First-principles data

Within DFT-r2SCAN, Be16SbTe15 in I-43m, No. 217 is found to have a lattice constant a of 11.31 Å.
Within PET-OMat-S (machine-learned potential), Ta3Ge4Si2(001) surface in C2, No. 5 (13.4 Å film) is found to have a surface energy of 1.73 J/m².